1. perovskite Ti3AlC, +1.5% uniaxial strain along [110]: r²SCAN crystallographic density D_x 4.158 g/cm³, mean nearest-neighbour distance 2.256 Å, minimum first-shell coordination distance d_min of C 2.079 Å, distance from C to its farthest first-shell neighbor 2.094 Å, mean strain normal to the load axis -0.360 %
2. Al6P5As (C222), +1.6% uniaxial strain along [010]: PET-MAD-S 1.6 (machine-learned potential) mean atomic volume 21.0 Å3/atom